Computed values

With r2SCAN, we obtain for Zn2TeSe (R3m) a magnetic moment of 0.00 μB per atom.